DFT results

HgZnSiSe2S2 (space group P-4), (110)-plane biaxial strain: -3% by PBE+D3(BJ) -> mean electron mass 0.18 electron masses
Ba2LaSbO6 (space group R-3), shear strain of +1.5% between the [1-100] and [11-20] directions by DFT (r2SCAN) (remark: doubtful) -> mean electron mass 0.64 electron masses
MgPbSSe (space group R3m) by DFT (LDA) -> mean electron mass 0.27 electron masses
K2NiCl4 (space group P4/mmm) by r2SCAN+rVV10 -> mean electron mass 1.38 electron masses
ZrSi3C4 (space group P3m1) by DFT-PBEsol -> mean electron mass 0.65 electron masses
Bi2O3 (space group Fd-3m) by rev-vdW-DF2 -> mean electron mass 0.59 electron masses
AlNbO4 (space group P-4m2), lattice parameters set to ScNbO4 values by DFT-PBE (remark: doubtful) -> mean electron mass 0.68 electron masses
ScNbO4 (space group P-4m2) by DFT-PBE (remark: doubtful) -> mean electron mass 0.60 electron masses
Ca2InTaO6 (space group P4/mmm) by r2SCAN+rVV10 (remark: doubtful) -> mean electron mass 0.46 electron masses
ordered In0.5Al0.5Sb (space group P3m1) by DFT (r2SCAN) -> mean electron mass 0.09 electron masses
Li8Te3O (space group Pm-3m) by RPBE -> mean electron mass 0.38 electron masses
ordered InSe0.5S0.5 (space group R3m) by r2SCAN+D3(BJ) -> mean electron mass 0.15 electron masses
CdZrO2Br2 (space group P4mm), at 1 GPa by DFT (LDA) -> mean electron mass 0.36 electron masses
ordered Ga0.75Al0.25N (space group R-3m) by PBE+D4 -> mean electron mass 0.26 electron masses
Pb2ZrHfO6 (space group R3m), +0.8% uniaxial strain along [0001] by GLLB-SC -> mean electron mass 0.41 electron masses
Ag5BiS4 (space group Cmc21) by WC (remark: doubtful: the result may have an error that comes from the set-up or the analysis) -> mean electron mass 0.29 electron masses